Calculated properties

| compound | case | functional | remark | quadrupole coupling C_Q of ⁷¹Ga [MHz] |
|---|---|---|---|---|
| a-InGaZnO4 (cooling rate 3 K/ps) | Ga atom (bonded to 4 O; 2.80 Å from the defect) at an O vacancy (charge +2; the missing O was bonded to 3 In; nearest metals In at 2.3 Å, In at 2.6 Å, In at 2.7 Å, Ga at 2.8 Å and Ga at 3.1 Å) | HSE06 on r2SCAN geometries | such values missed their lab check; a learned potential made the glass | 25.4 |